When a surface O atom (bonded to Si, and to Hf of the adsorbate; level with the adsorbate-free surface's top heavy atom; one of 2 alike) beside the adsorbed product of the step O-H* + O-HfCl3* → (O)2HfCl2* + HCl (earlier: HfCl4 binds at O-H and loses Cl as HCl) on α-cristobalite SiO2(101) with 4.9 single silanols per nm² (coverage 0.61 per nm²) is calculated with PBEsol ΔSCF on r2SCAN+rVV10 geometries (remark: its lab check passed, but had no case like this; the product may have lower forms), the O 1s binding energy (referenced to the vacuum level of the adsorbate-free surface, calibrated to one measured line) is 537.56 eV and the O 1s CLS relative to the substrate component is -0.38 eV. We ran PBEsol ΔSCF on r2SCAN+rVV10 geometries on a surface O atom (bonded to H and 2 Al; accepting an H bond from O, donating an H bond to Cl, donating an H bond to O; 2.5 Å below the adsorbate-free surface's top heavy atom) beside reacted ClF3 (split into ClFO (with O from the slab, with no bond to the surface) and 2 × F (on Al)) on amorphous Al₂O₃ bearing 7.2 OH groups per square nanometer (adsorption density 0.90 nm⁻²) (remark: its lab check passed, but had no case like this; one small patch, and a learned potential made the glass; the surface is metastable, as it has a lower form; other products may be lower) and found that its O 1s binding energy (referenced to the vacuum level of the adsorbate-free surface, calibrated to one measured line) is 538.15 eV and its O 1s CLS relative to the substrate component is 2.11 eV.